Computed values

monoclinic HfTiTe4 [P2/m] was studied in r²SCAN+rVV10, where its ΔEf equals -0.90 eV per atom.

monoclinic HfZr3Si2Ge2 [Pm] was studied in rev-vdW-DF2, where its ΔEf equals -0.84 eV per atom.

tetragonal Hf3Au [P4/mmm] was studied in OFR2, where its ΔEf equals -0.31 eV per atom.

Within BEEF-vdW, 312 MAX phase Hf3SnC2 is found to have a ΔEf of -0.88 eV per atom.

tetragonal TbYIn2Al4 [P4/mmm] was studied in MACE-MPA-0 (machine-learned potential), where its ΔEf equals -0.39 eV per atom.

Within GGA-PBEsol, orthorhombic GeSn3TeSe3 [Imma] (Imma-type order, 50% pairs of dissimilar atoms) is found to have a ΔEf of -0.32 eV per atom.

Pb2NbO4 [I4/mmm] was studied in SevenNet-0 (machine-learned potential), where its ΔEf equals -1.68 eV per atom.

Within vdW-DF-C09, Hf4SeS3Te4 [Cm] (remark: doubtful: it includes the strain energy of another functional's geometry) is found to have a ΔEf of -1.25 eV per atom.

tetragonal MgAg5P [P4/mmm] was studied in SevenNet-l3i5 (machine-learned potential), where its ΔEf equals -0.01 eV per atom.

rhombohedral CO2 [R-3c] was studied in r²SCAN+D3(BJ), where its ΔEf equals -1.40 eV per atom.

tetragonal AgCd2InSe4 [I-42m] was studied in DFT-LDA, where its ΔEf equals -0.44 eV per atom.

tetragonal InTaNi2 [P4/mmm] was studied in GGA-PBEsol, where its ΔEf equals -0.19 eV per atom.

Within PET-OMat-S (machine-learned potential), tetragonal Pb4CuSe2Te3 [I4mm] is found to have a ΔEf of -0.28 eV per atom.

Within r²SCAN, tetragonal Ru4PtGa5 [P4/mmm] is found to have a ΔEf of -0.40 eV per atom.

Within r²SCAN+SOC, tetragonal Ta3W2 [I4/mmm] is found to have a ΔEf of -0.08 eV per atom.

trigonal Cs3H2F [P-3m1] was studied in HSE, where its ΔEf equals -1.02 eV per atom.